MgCdO2 in P3m1 | DFT-PBEsol (remark: doubtful: the cell and its end members may not have kept one structure) | energy of mixing from CdO and MgO in the P63mc structure 41.78 meV/atom